Calculations on a (101)-oriented surface of La2NiAl4Ge2 (lanthanum nickel aluminum germanide) in I4/mmm (16.6 Å film) with PBEsol yield an E_vac − EF of 3.6 eV.
With PBEsol, we obtain for the (110) surface of AuPb3 in I-42m (8.5 Å film) an E_vac − EF of 3.7 eV.
With PBEsol, we obtain for the (11-20) surface of YScAsTe in R3m (4.0 Å film) an E_vac − EF of 3.9 eV.
With HISS, we obtain for the (101) surface of PdNi2Al3 in P4/mmm (11.1 Å film) an E_vac − EF of 4.5 eV.
With PBEsol, we obtain for the (101) surface of Co3Pt2Al in P4/mmm (10.4 Å film) an E_vac − EF of 4.9 eV.
With HSE06, we obtain for the (11-20) surface of TaWMo4Al2 in R-3m (8.9 Å film) an E_vac − EF of 4.6 eV.
With MS-PBEl, we obtain for a F-on-O substitution in a sheet of Pb2CdO2I2 (1 in 10) an E_vac − EF of 2.8 eV.
With r2SCAN+rVV10, we obtain for a (100)-oriented surface of Ti-Au-Al compound TiAuAl in I4mm (8.8 Å film) an E_vac − EF of 3.9 eV.
Calculations on the (001) surface of TiNb2Ge6 in C222 (20.3 Å film) with r2SCAN+SOC yield an E_vac − EF of 4.2 eV.
Calculations on the (11-20) surface of La2BiTe in R-3m (6.9 Å film) with r2SCAN+D4 yield an E_vac − EF of 3.1 eV.
With SCAN+rVV10, we obtain for a (100)-oriented surface of LaPtAuSi2 (lanthanum platinum gold silicide) in P4/nmm (8.6 Å film) an E_vac − EF of 4.2 eV.
Calculations on a (0001) film of Ta-W-Co compound Ta2WCo9 (about 12 Å thick ({111} on the underlying cubic axes)) with r2SCAN yield an E_vac − EF of 5.0 eV.